DFT results

trigonal Ag2AuSn2 (space group P3m1), under 3 GPa; DFT-HSE06; calculated band gap 0.00 eV
Y3N2 (space group R-3m), on the lattice of Sc3N2; DFT-PBEsol; density of states within about 0.2 eV of the Fermi level 0.594 states/eV per atom
cubic Sc4Ni3PtSb4 (space group P-43m); r2SCAN50 (remark: doubtful: it includes the strain energy of another functional's geometry); energy of mixing from ScPtSb and ScNiSb in the F-43m structure 19.58 meV/atom
monoclinic ZnCdGa4O8 (space group C2/m), strained +3.6% in shear between [001] and [010]; DFT-PBEsol (remark: doubtful); static dielectric constant 13.4